Simulation summary

When a Ti atom (bonded to 1 O at 1.92 Å and 4 N at 1.99 to 2.33 Å; 2.3 Å from the defect's centre; 0.3 Å outside the electrode's outer plane) at an N vacancy (in the electrode's outer plane) in a stack of sandwich of non-crystalline SiO₂ between TiN(001) slabs (oxygen content raised by 1.7 atoms per nm²) is calculated with LAK ΔSCF on r2SCAN geometries (remark: atoms' shifts narrowly missed their lab check; one small model of the interface), the Ti 2p core-level shift (CLS) referenced to the same atom in the defect-free cell is -0.23 eV.